Calculated properties

Crystal & Case & Method & Remark & Unsigned vacuum potential jump ΔV_vac between opposite faces [eV] \\
\hline
substrate-free Hf0.5Zr0.5O2 film 6 cation layers thick, cut parallel to the (001) plane of the tetragonal P42/nmc crystal & alternating Hf/Zr planes, NH replacing O at a coverage of 1 per 26 Å² per side, indexed to a 3.6 × 3.6 × 5.2 Å cell & HSE06 on r²SCAN+rVV10 geometries & not checked against measurements; it may have no barrier to the lower form; sensitive to the arrangement of H; only metastable & 0.00 \\